Computed values

r2SCAN run on Zr2RuSi2 (Immm), +0.5% uniaxial strain along [001] finished: calculated band gap = 0.0 eV
HSE06 run on PdFeOTe (No. 129), pressure: 1.5 GPa finished: calculated band gap = 0.0 eV
LDA run on ScAlN₂ (No. 26), -0.75% strain applied along the [010] axis finished: calculated band gap = 1.8 eV
HSE06 run on AgSb₃O₆ (No. 10), constrained to the AgBi₃O₆ lattice (remark: doubtful) finished: calculated band gap = 0.3 eV
LDA run on Y₂Ir₂In (No. 71), +3% (100) biaxial strain finished: calculated band gap = 0.0 eV
r2SCAN+SOC run on In₂Al₂NP₃ (No. 25), +3% strain applied along the [010] axis finished: calculated band gap = 0.5 eV
HSE06 run on CaMg₅P₄ (No. 164), +1.6% (0001) biaxial strain finished: calculated band gap = 1.8 eV
HSE06 run on Rb₂HfBr₄I₂ (No. 12) finished: calculated band gap = 3.8 eV